{"formula": "diamond cubic silicon", "case": "substitutional Au paired with an interstitial Na atom, charge +1, spin 1/2, about Cs symmetry, nucleus: Si with 4 Si at 2.35 to 2.47 Å and 1 Na at 2.77 Å, 4.46 Å from the atom with the most spin, mean of 2 alike", "xc": "DFT-HSE06", "remark": "the ground state is unsure; the isotropic part lacks core polarization", "A_iso(²⁹Si) [MHz]": -9.37, "²⁹Si anisotropic HFCC A_aniso (A∥ = A_iso + 2A_aniso) [MHz]": -2.36}
{"formula": "4H-silicon carbide", "case": "Be at the Si position paired with Mg at the Si position, 4H polytype, charge -1, spin 1/2, on the hexagonal site of Si and the hexagonal site of Si, about C1 symmetry, nucleus: Si with 4 C at 1.84 to 1.91 Å, 1.87 Å from the atom with the most spin", "xc": "DFT-HSE06", "remark": "may be spin-contaminated; the isotropic part lacks core polarization", "A_iso(²⁹Si) [MHz]": 32.1, "²⁹Si anisotropic HFCC A_aniso (A∥ = A_iso + 2A_aniso) [MHz]": -2.18}